Computed values

Task: estimate the GGA-PBEsol result for Sc6InAlN8 (R3m).
Answer: lowest optical phonon at the zone centre (negative if imaginary) 73.82 cm⁻¹